Crystal; Symmetry; System; Functional; Remark; Result
clean rutile GeO2(110) surface after O → 2 Cl exchange at 3.7 O sites per nm²; -; in-plane supercell area: 1.07 nm2; r2SCAN+rVV10; "from a provisional projection; sensitive to the slab's thickness"; "mean ICOHP of the intact back bonds to O before the modification (surface Ge bonded to 1 Cl of the added atoms) -5.73 eV; mean ICOHP of the intact back bonds to O after the modification (surface Ge bonded to 1 Cl of the added atoms) -5.49 eV"
gaseous SbCl3(OH2); -; name: aquatrichloroantimony; G0W0@ωB97X-D3(BJ)//ωB97X-D3(BJ); not checked against measurements; "binding energy of occupied level 8 (counted from the highest, with levels of like energy grouped) 13.9 eV; binding energy of occupied level 9 (counted from the highest, with levels of like energy grouped) 14.3 eV; binding energy of occupied level 10 (counted from the highest, with levels of like energy grouped) 15.7 eV; binding energy of occupied level 11 (counted from the highest, with levels of like energy grouped) 18.5 eV; binding energy of occupied level 12 (counted from the highest, with levels of like energy grouped) 19.5 eV; binding energy of occupied level 13 (counted from the highest, with levels of like energy grouped) 24.7 eV"
4H-SiC; P63mc; Cl on C's site next to Ga on Si's site, 4H polytype, charge -1, spin 1/2, on the hexagonal site of C and the hexagonal site of Si, about C1 symmetry, nucleus: Si with 4 C at 1.88 to 1.89 Å and 1 Si at 2.64 Å, 2.64 Å from the atom with the most spin; HSE06; -; "net spin on the atom (in its Voronoi cell) 0.057 electrons; net s spin on the atom (in its PAW sphere) 0.003 electrons; net p spin on the atom (in its PAW sphere) 0.002 electrons; net d spin on the atom (in its PAW sphere) 0.014 electrons"
NbP; I41md; free-standing 1.09 nm thick (112) film, 10 atomic layers, unlike faces with the top one Nb-terminated, with 3.4 N atoms/nm² adsorbed in an ordered layer on the top face, 300 K, current along [1-10]; RPBE on rescaled r2SCAN geometries; "not checked against measurements; functionals differ widely on its moments"; "ballistic conductance per width 2.12 G₀/nm; ballistic conductance per cross-sectional area 0.150 ×10¹⁵ S/m²; ratio to the bulk's ballistic conductance per area 2.18; ratio to the bulk's conductivity (at the same constant relaxation time) 0.676; share of the ballistic conductance in the majority spin channel 49 %; ratio to the clean film's ballistic conductance (along the same crystal direction) 0.600"
amorphous In-Zn oxide (In:Zn = 1:2); -; O atom (of those within 4 Å) whose 1s level changes most at an O vacancy (charge +2); r2SCAN ΔSCF; "not checked against measurements; a learned potential made the glass; some sites aren't minima in HSE06; some sites include a lasting rearrangement of the glass"; scatter (1σ) of the core-level O 1s binding-energy shift (over 31 sites) 0.35 eV
aqueous-phase scission of the titanium–oxygen bond in TiF3-OTi(OH)3 (a molecular model for TiO2) by H3PO4; -; 3 additional explicit H₂O, etchant at 1 mol L⁻¹, path starting with binding of the new group at the metal center; ωB97M-V/SMD//B3LYP-D4; "this method missed its lab check; the metal has fewer neighbors than in many solids, so may react far more easily than its film; the metal may hold too few waters; ωB97M-V's barriers on metals are below measured ones; forms with a further bridge, which can be much lower, were left out"; "gas-phase electronic part of the Gibbs energy barrier at 25 °C -57.5 kJ/mol; continuum solvation part of the Gibbs energy barrier at 25 °C 106.4 kJ/mol; zero-point part of the Gibbs energy barrier at 25 °C -1.8 kJ/mol; thermal enthalpy part of the Gibbs energy barrier at 25 °C -3.4 kJ/mol; entropic (-TΔS) part of the Gibbs energy barrier at 25 °C 6.6 kJ/mol"
diffusion of subsurface H toward the Si-terminated TaSi2(10-12) surface; -; least tightly bound of 10 adsorbed H per cell (9.8 per nm²), returning to its most stable surface site from its most stable site up to 2.15 Å below, with the others kept on the surface; RPBE on rescaled rev-vdW-DF2 geometries; "not checked against measurements; metastable, as a structure with another adatom moved lies lower"; overall barrier (without zero-point energy) 0.23 eV
Fe5 on S-deficient monolayer MoS2 (freestanding, one S vacancy per 16 top S sites); -; most stable configuration found, no reaction with the surface; r2SCAN+rVV10; "this method missed its lab check; each separated part has a vacancy of its own"; binding energy per atom against isolated adatoms (positive if bound) -0.32 eV